Crystal; System; Theory; Remark; Result
oxidative addition reaction RhCl(PF3)2 + SiH4 → RhH(SiH3)Cl(PF3)2 in the gas phase; -; r²SCAN-D4//ωB97X-D3(BJ); the same calculation in ωB97M-V missed its lab check on transition metals' reaction enthalpies; enthalpy of reaction at 298 K -88.0 kJ/mol
the gas-phase oxidative addition RhCl(CO) + H2 → RhH2Cl(CO); -; r²SCAN-D4//ωB97X-D3(BJ); the same calculation in ωB97M-V missed its lab check on transition metals' reaction enthalpies; enthalpy of reaction at 298 K -147.4 kJ/mol
gas-phase reaction WO2Cl → WO2 + Cl; -; rev-vdW-DF2//PBE0-D3(BJ); -; reaction enthalpy at 298 K 457.6 kJ/mol
the gas-phase reaction CH3C(CH2)NH2 → CH3CCH + NH3; -; r²SCAN-D4//PBE0-D3(BJ); not checked against measurements; reaction enthalpy at 298 K 146.3 kJ/mol
gas-phase reaction Ru(allyl)2(CO)2 + H2 → Ru(allyl)H(CO)2 + propene; -; CCSD(T)//PBE0-D3(BJ); not checked against measurements; reaction enthalpy at 298 K 36.7 kJ/mol
gas-phase ligand exchange Ni(acac)2 + BH3 → NiH(acac) + BH2OC(CH3)(CHC(CH3)(O)); acac: acetylacetonate; r²SCAN-D4//ωB97X-D3(BJ); "not checked against measurements; a ground state's spin is unsure"; enthalpy of reaction at 298 K -6.0 kJ/mol
gas-phase reaction SiCl3N(C(CH3)(NCH3))(CH3) → CH3NC(CH3)NCH2 + SiHCl3; -; optB88-vdW//PBE0-D3(BJ); not checked against measurements; reaction enthalpy at 298 K 196.5 kJ/mol
gas-phase abstraction Ir(MeCp)(cod) + H → Ir(cyclo[CH2CH2CHCHCH2CHCHCH])(MeCp) + H2; cod: 1,5-cyclooctadiene; PBE0-D3(BJ)//ωB97X-D3(BJ); the same calculation in ωB97M-V missed its lab check on transition metals' reaction enthalpies; enthalpy of reaction at 298 K -47.2 kJ/mol